Computed values

Within DFT-r2SCAN, cubic MnRu3(221) surface (Pm-3m) is found to have a work function of 4.4 eV.
Within DFT-r2SCAN, tetragonal MnCo2As (P4/nmm) is found to have a ρ of 7.78 g/cm^3, an energy relative to the most stable decomposition products of 21 meV/atom, a cohesive energy Ec of 4.12 eV per atom and a DOS at EF of 0.56 per eV per atom.
Within r2SCAN+DMFT at 600 K with a fixed double counting, orthorhombic Ta2MnB4 (Immm) (double counting: fixed, bands: r2scan, kelvin: 600) is found to have a share of the density of states projected onto magnetic ions at the poorer gap edge in dynamical mean-field theory (0 if there is no gap or a wide band sets it) of 0.00 %.
Within r2SCAN+U, TlFeO2 (P21) is found to have an incompressibility of 33 GPa.
rhombohedral ScNbFe3Al (R3m) was studied in DFT-r2SCAN, where its incompressibility equals 132 GPa.
orthorhombic HfAuGa (Pnma) was studied in DFT-r2SCAN, where its ΔEf equals -0.6 eV per atom.
Within r2SCAN+U, monoclinic MnFeO3 (Cc) is found to have an incompressibility of 188 GPa.
Within r2SCAN+rVV10, monoclinic BiSi2O4 (C2) is found to have a mean atomic volume of 16 Å³/atom.
Within DFT-r2SCAN, the (10-11) surface of Fe3Co4B3 (P63mc) is found to have a surface energy σ of 2.6 J/m^2.
Within r2SCAN+rVV10, cubic In5SnBi3(210) surface (P-43m) is found to have a surface energy σ of 0.5 J/m^2.
monoclinic NdTm4OsTe4 (Cm) (compare: mixture) was studied in DFT (LDA) (remark: 4f levels left out), where its LDA equilibrium volume equals 26.66 Å³/atom and its E_form calculated within the LDA equals -1.070 eV per atom.
zinc blende indium bismuthide was studied in r2SCAN+rVV10, where its incompressibility equals 38 GPa.